Computed values

Crystal & System & Theory & Remark & ΔE_ads (negative means binding) [eV] \\
\hline
AlMe2Cl adsorbed on α-cristobalite SiO2(101) with 4.9 Si-H per nm² & coverage 0.61 per nm², intact & RPBE-D3//r2SCAN+rVV10 & not checked against measurements; counts from the monomer, though the vapour can be largely dimers & -0.54 \\